[DFT (PBEsol)] Ti2Ru4PtAl3 (space group R3m) (remark: without LO-TO splitting): highest optical phonon frequency at Γ = 334 cm-1
[PET-MAD-S 1.6 (machine-learned potential)] P6Sc5Y (space group C2/m, monoclinic) (remark: without LO-TO splitting): highest optical phonon frequency at Γ = 336 cm-1
[PET-OMAD-S (machine-learned potential)] Ca4Ga2N (space group I41/amd) (remark: without LO-TO splitting): highest optical phonon frequency at Γ = 423 cm-1
[rVV10] ordered HfSe0.5Te1.5 (space group Pm, monoclinic) (remark: without LO-TO splitting): highest optical phonon frequency at Γ = 184 cm-1